LaO2(100) slab (space group P-1), thickness t = 8.8 Å
functional: rMS-RPBEl
work function: 4.61 eV

IrNiO4(001) slab (space group P2/c), thickness t = 7.5 Å
functional: GGA-PBEsol
remark: doubtful
work function: 6.03 eV

MnPd2Sn(110) slab (space group Fm-3m), thickness t = 4.5 Å
functional: HSE
work function: 4.25 eV

MnFe4PtNi2(010) slab (space group Cm), thickness t = 6.8 Å
functional: HSE
work function: 3.79 eV

CaCo2P2, (100) slab, film thickness ~8 Å, plane indexed on the ordered lattice
functional: mBEEF
work function: 3.98 eV

LiLaGe2(001) slab (space group Pnma), thickness t = 21.5 Å
functional: mBEEF
work function: 3.52 eV

Co4NiAl5(110) slab (space group P4/mmm), thickness t = 6.0 Å
functional: SG4
work function: 4.80 eV

Ti2ZnAl3 (space group P63/mmc), (10-10) surface, 8.9 Å film
functional: HSE
work function: 4.20 eV

Mg2NiSi(10-10) slab (space group P63/mmc), thickness t = 3.5 Å
functional: HSE12s
remark: doubtful
work function: 2.63 eV

Mg3Zn2Sn(110) slab (space group P4/mmm), thickness t = 11.7 Å
functional: r²SCAN+SOC
work function: 3.97 eV

Hf2NiC (space group Cmcm), (110) surface, 6.5 Å film
functional: HSE
work function: 3.20 eV

V5Cr4(100) slab (space group I4/mmm), thickness t = 8.7 Å
functional: LDA
work function: 3.87 eV

RuCu5(100) slab (space group C2/m), thickness t = 3.8 Å
functional: HSE
remark: doubtful
work function: 4.62 eV

Hf2NiGeSi, (010) film, about 8 Å thick (on the ordered crystal's own axes), with Pd for the outermost Ge
functional: r²SCAN
work function: 4.26 eV

YbAuSb(10-10) slab (space group P63mc), thickness t = 16.1 Å
functional: SCAN+rVV10
work function: 4.28 eV

B2 RhZn(110) slab, thickness t = 6.3 Å
functional: r²SCAN+SOC
work function: 4.86 eV

NaCl-type gallium telluride(001) slab, thickness t = 14.5 Å
functional: r²SCAN
remark: doubtful
work function: 4.70 eV

MgNiSi(100) slab (space group P4/nmm), thickness t = 9.6 Å
functional: WC
work function: 4.14 eV

CuGePS(11-20) slab (space group R3m), thickness t = 5.6 Å
functional: r²SCAN
work function: 5.41 eV

HfCu2Si2(100) slab (space group I4/mmm), thickness t = 7.4 Å
functional: r²SCAN
work function: 4.76 eV

CaAs2(010) slab (space group P21/m), thickness t = 9.4 Å
functional: HLE17
work function: 4.92 eV

V7W2Mo2 (space group C2/m), (001) surface, 5.7 Å film
functional: HSE
work function: 3.80 eV

Ta2Ru3IrAl2(110) slab (space group P4mm), thickness t = 8.7 Å
functional: HSE
work function: 4.70 eV

arsenic triselenide, Si_As (6-fold site) in a sheet, dopant: Si, 12.5%
functional: r²SCAN
remark: doubtful
work function: 4.49 eV